Computed values

Within ωB97M-V/SMD//B3LYP-D4 with 12 explicit outer waters, the aqueous equilibrium [Ru(C2H4NO2)(H2O)4]²⁺ ⇌ [Ru(C2H4NO2)(OH)(H2O)3]⁺ + H⁺ (ligand, in any protonation state: glycinate) (remark: this method missed its lab check; the method's mean absolute error on like measurements is 1.6 log units) is found to have a pKa at 25 °C of 0.3 and a standard Gibbs energy of reaction at 25 °C of 1.6 kJ/mol. the aqueous equilibrium [CoCl3(H2O)3] ⇌ [CoCl3(OH)(H2O)2]⁻ + H⁺ was studied in DLPNO-CCSD(T)/CBS//B3LYP-D4 plus ωB97M-V/SMD solvation with no outer waters and a literature proton hydration energy (remark: the same calculation in ωB97M-V/SMD missed its lab check; the method's mean absolute error on like measurements is 4.4 log units; a large T1 diagnostic; a closed shell was kept, though an open one is lower), where its pKa at 25 °C equals 8.3. the aqueous equilibrium [Sc(NH3)(H2O)7]³⁺ ⇌ [Sc(NH3)(OH)(H2O)4]²⁺ + 2 H2O + H⁺ was studied in ωB97M-V/SMD//B3LYP-D4 with 12 explicit outer waters plus a DLPNO-CCSD(T) correction found without them (remark: the same calculation in ωB97M-V/SMD missed its lab check; the method's mean absolute error on like measurements is 1.9 log units), where its pKa at 25 °C equals 1.4. Within ωB97M-V/C-PCM//B3LYP-D4 with no outer waters and a literature proton hydration energy, the aqueous equilibrium [Ru(NH3)4(H2O)2]³⁺ ⇌ [Ru(NH3)4(OH)(H2O)]²⁺ + H⁺ (remark: the same calculation in ωB97M-V/SMD missed its lab check) is found to have a pKa at 25 °C of -5.7. the dissociation of [Sn(OH)₃(H₂O)₃]⁺ into [Sn(OH)₄(H₂O)₂] and H⁺ in aqueous solution was studied in PBE0-D3(BJ)/SMD//B3LYP-D4 with 12 explicit outer waters (remark: the same calculation in ωB97M-V/SMD missed its lab check; the method's mean absolute error on like measurements is 2.2 log units; a structure keeps a stray imaginary mode), where its pKa at 25 °C equals 3.4. the aqueous protolytic equilibrium [In(C₅H₇O₂)(H₂O)₄]²⁺ ⇄ [In(C₅H₇O₂)(OH)(H₂O)₃]⁺ + H⁺ (ligand, in any protonation state: acetylacetonate) was studied in ωB97M-V/SMD//B3LYP-D4 with 12 explicit outer waters (remark: this method missed its lab check; the method's mean absolute error on like measurements is 1.6 log units), where its pKa at 25 °C equals 4.7 and its standard Gibbs energy of reaction at 25 °C equals 26.9 kJ/mol. Within ωB97M-V/SMD//B3LYP-D4 with 12 explicit outer waters, the aqueous protolytic equilibrium [Fe(OH)(H₂O)₅]²⁺ ⇄ [Fe(OH)₂(H₂O)₄]⁺ + H⁺ (remark: this method missed its lab check; the method's mean absolute error on like measurements is 1.6 log units) is found to have a pKa at 25 °C of 3.6 and a standard Gibbs energy of reaction at 25 °C of 20.6 kJ/mol. Within ωB97M-V/SMD//B3LYP-D4 with no outer waters and a literature proton hydration energy, the dissociation of [Co(OH)₂(H₂O)₄]⁺ into [Co(OH)₃(H₂O)₃] and H⁺ in aqueous solution (remark: this method missed its lab check; the method's mean absolute error on like measurements is 4.1 log units) is found to have a pKa at 25 °C of 4.9 and a standard Gibbs energy of reaction at 25 °C of 27.8 kJ/mol. Within ωB97M-V/SMD//B3LYP-D4 with 12 explicit outer waters plus a DLPNO-CCSD(T) correction found without them, the conversion of aqueous [Hg(NH₃)(H₂O)₅]²⁺ to [Hg(NH₃)(OH)(H₂O)₂]⁺ and H⁺ accompanied by loss of 2 H₂O molecules (remark: the same calculation in ωB97M-V/SMD missed its lab check; the method's mean absolute error on like measurements is 1.9 log units) is found to have a pKa at 25 °C of -1.6. the aqueous equilibrium [Pb(C3H4N2)(H2O)5]²⁺ ⇌ [Pb(C3H4N2)(OH)(H2O)2]⁺ + 2 H2O + H⁺ (ligand, in any protonation state: pyrazole) was studied in r2SCAN-D4/SMD//B3LYP-D4 with 12 explicit outer waters (remark: the same calculation in ωB97M-V/SMD missed its lab check; the method's mean absolute error on like measurements is 2.6 log units), where its pKa at 25 °C equals 5.0. the aqueous equilibrium [Pb(C2H3N3)(H2O)5]²⁺ ⇌ [Pb(C2H2N3)(H2O)4]⁺ + H2O + H⁺ (ligand, in any protonation state: 1,2,4-triazole) was studied in PBE0-D3(BJ)/SMD//B3LYP-D4 with 12 explicit outer waters (remark: the same calculation in ωB97M-V/SMD missed its lab check; the method's mean absolute error on like measurements is 2.2 log units), where its pKa at 25 °C equals 5.6. the aqueous equilibrium [Ir(OH)5(H2O)]²⁻ ⇌ [Ir(OH)6]³⁻ + H⁺ was studied in PBE0-D3(BJ)/SMD//B3LYP-D4 with no outer waters and a literature proton hydration energy (remark: the same calculation in ωB97M-V/SMD missed its lab check; the method's mean absolute error on like measurements is 4.1 log units), where its pKa at 25 °C equals 18.7. the aqueous protolytic equilibrium [CeF(H₂O)₇]²⁺ ⇄ [CeF(OH)(H₂O)₆]⁺ + H⁺ was studied in r2SCAN-D4/SMD//B3LYP-D4 with 12 explicit outer waters (remark: the same calculation in ωB97M-V/SMD missed its lab check; the method's mean absolute error on like measurements is 2.6 log units; a structure keeps a stray imaginary mode; Ce's f orbital was held fixed, which can move it by several kJ/mol), where its pKa at 25 °C equals 6.7. the aqueous protolytic equilibrium [Mn(C₂H₃N₃)(H₂O)₅]²⁺ ⇄ [Mn(C₂H₂N₃)(H₂O)₅]⁺ + H⁺ (ligand, in any protonation state: 1,2,4-triazole) was studied in r2SCAN-D4/SMD//B3LYP-D4 with no outer waters and a literature proton hydration energy (remark: the same calculation in ωB97M-V/SMD missed its lab check; the method's mean absolute error on like measurements is 4.0 log units), where its pKa at 25 °C equals 6.3. Within LC-ωPBE-D3(BJ)/SMD//B3LYP-D4 with no outer waters and a literature proton hydration energy, the aqueous equilibrium [FeF3(H2O)2]⁻ ⇌ [FeF3(OH)]²⁻ + H2O + H⁺ (remark: the same calculation in ωB97M-V/SMD missed its lab check; the method's mean absolute error on like measurements is 4.1 log units) is found to have a pKa at 25 °C of 14.5. the aqueous equilibrium H2SO3 ⇌ HSO3⁻ + H⁺ (ligand, in any protonation state: sulfite) was studied in ωB97M-V/SMD//B3LYP-D4 with 12 explicit outer waters plus a DLPNO-CCSD(T) correction found without them (remark: the method's mean absolute error on like measurements is 1.0 log units), where its pKa at 25 °C equals -0.8.